Computed values

W2Nb2S4TeSe3 [Pm] | r2SCAN+rVV10 | formation enthalpy: -0.9 eV/atom
In2Al3GaP4Sb2 [Cm] | OFR2 (remark: doubtful: it includes the strain energy of another functional's geometry) | formation enthalpy: -0.3 eV/atom
Nb4ZnAlC2 [P-6m2] | r2SCAN meta-GGA | formation enthalpy: -0.5 eV/atom
Hf2PdAg3 [P4mm] | r2SCAN meta-GGA | formation enthalpy: -0.2 eV/atom
CaScS2 [P4/mmm] | LAK | formation enthalpy: -2.2 eV/atom
Sc2InYN4 [R-3m] | DFT (PBEsol) | formation enthalpy: -1.4 eV/atom
Ti3Mo [Cmmm] | HSE06 hybrid DFT (remark: doubtful: it includes the strain energy of another functional's geometry) | formation enthalpy: 0.0 eV/atom
Ga2BAs3 [Imm2] | DFT (PBEsol) | formation enthalpy: -0.1 eV/atom
Ta2Ti3Ge [R-3m] | MACE-MPA-0 (machine-learned potential) | formation enthalpy: -0.1 eV/atom
TiPd2Sb [P4/mmm] | DFT (PBEsol) | formation enthalpy: -0.5 eV/atom
BaSrLi4 [Immm] | DFT (PBEsol) | formation enthalpy: 0.1 eV/atom
CaNi2Zn2 [I4/mmm] | PET-OMat-S (machine-learned potential) | formation enthalpy: -0.2 eV/atom
TiPtSi [P63mc] | DFT-LDA | formation enthalpy: -1.0 eV/atom
ZrPd6Sb [P4/mmm] | DFT (PBEsol) | formation enthalpy: -0.6 eV/atom
Y3NiGa3Si2 [P-62m] | SevenNet-0 (machine-learned potential) | formation enthalpy: -0.7 eV/atom
W3Mo [Pm-3n] | DFT-LDA | formation enthalpy: 0.1 eV/atom
Li2LaS3 [P-3m1] | DFT (PBEsol) | formation enthalpy: -1.4 eV/atom
Hf4GaSi [I422] | WC | formation enthalpy: -0.6 eV/atom
Ag2GaAl2 [P2/m] | mBEEF | formation enthalpy: 0.0 eV/atom
Pb3HgTe4 [C2/m] | PET-OMAD-S (machine-learned potential) | formation enthalpy: -0.3 eV/atom
Ba3SSe2 [Immm] | DFT (PBEsol) | formation enthalpy: -2.1 eV/atom
MgFeNi2C [P4/mmm] | DFT-LDA | formation enthalpy: -0.2 eV/atom
VAgSi2 [P4/mmm] | r2SCAN meta-GGA | formation enthalpy: 0.1 eV/atom
PdNi5 [P-6m2] | PET-OMat-S (machine-learned potential) | formation enthalpy: 0.1 eV/atom
Y2ScAlO6 [C2/m] | DFT-LDA | formation enthalpy: -4.0 eV/atom
Cs4Sr4P2BiAs [I4mm] | r2SCAN+D3(BJ) | formation enthalpy: -0.9 eV/atom
Li2TlSbBr6 [R-3] | HSE06 hybrid DFT | formation enthalpy: -1.2 eV/atom
TiMoSe4 [P-6m2] | DFT-LDA | formation enthalpy: -0.9 eV/atom
CsKGaInCl6 [R3] | r2SCAN+D3(BJ) (remark: doubtful: it includes the strain energy of another functional's geometry) | formation enthalpy: -1.7 eV/atom
Sr2ScTaO6 [P4/mmm] | HSE06 hybrid DFT | formation enthalpy: -3.3 eV/atom
Na5PS [P4/mmm] | PET-OMat-S (machine-learned potential) | formation enthalpy: -0.6 eV/atom
In3AlPN3 [P3m1] | HSE06 hybrid DFT (remark: doubtful: it includes the strain energy of another functional's geometry) | formation enthalpy: -0.2 eV/atom